MnPS$_{4}$ (C2/m) was studied in r2SCAN+rVV10, where its elastic tensor component C$_{46}$ equals -28.3 GPa. Within r2SCAN shifted to the HSE06 gap, BaPt(PO$_{4}$)$_{2}$ (C2/m) is found to have a long-wavelength index of refraction of 1.85, a high-frequency dielectric constant of 3.43, a n at 589 nm of 1.89, a long-wavelength birefringence of 0.072, a birefringence at 589 nm of 0.081 and an Abbe number (ν$_{d}$) of 29. Mg5Ag (Cm) was studied in r²SCAN, where its elastic tensor component C$_{46}$ equals -2.8 GPa. Within r2SCAN+rVV10, Cs$_{2}$NiRh$_{2}$Se$_{4}$ (Fmmm) is found to have a conduction-band density-of-states effective mass of 9.5 mₑ, a N$_{C}$ (300 K) of 7.3e+20 cm⁻³, a spacing of the two lowest conduction bands in the spin channel of the CBM of 0.00 eV, a valence-band hole effective mass of 7.8 mₑ, a valence-band density-of-states effective mass of 12 mₑ and a VB effective density of states at 300 K of 1e+21 cm⁻³. Within r2SCAN+U, K2CuCr2O8·2H2O (P-1) is found to have an energy above hull (E$_{hull}$) of 0.0 meV per atom and a density ρ of 2.95 g/cm^3. C$_{12}$H$_{11}$N$_{3}$OS (P$\bar{1}$) was studied in r2SCAN+rVV10, where its energy above hull (E$_{hull}$) equals 274 meV per atom, its cohesive energy E$_{c}$ equals 4.96 eV/atom and its density ρ equals 1.46 g/cm^3. Within r²SCAN, U$_{2}$Pu$_{3}$NbN$_{6}$ (C2/m) is found to have a Nb–N nearest-neighbor distance of 2.27 angstrom, a U–N nearest-neighbor distance of 2.33 angstrom and a Pu–N nearest-neighbor distance of 2.50 angstrom. La3MgBi5 (P63/mcm) was studied in r2SCAN+rVV10, where its occupation n_5d per La atom equals 2.1, its occupation n_4f per La atom equals 0.2, its occupied La 4f band centre relative to E$_{F}$ equals -1.09 eV, its occupation n_6s per Bi atom equals 1.7, its occupied Bi 6s band centre relative to E$_{F}$ equals -10.54 eV and its occupation n_6p per Bi atom equals 3.6. LaAuZnAl$_{2}$ (I$\bar{4}$m2) was studied in r²SCAN, where its bulk elastic modulus equals 88 GPa. K$_{3}$Ba$_{3}$IrO$_{8}$ (R$\bar{3}$m) was studied in r²SCAN, where its magnetic moment per atom equals 0.13 μ_B/atom. Within r²SCAN, Na$_{2}$SrIrO$_{4}$ (I$\bar{4}$m2) is found to have an average volume per atom of 14.1 Å³/atom. Br6 Mn1 Sc1 Tl1 (P3̄1c, No. 163) was studied in r2SCAN+U+rVV10, where its electron effective mass equals 4.30 mₑ.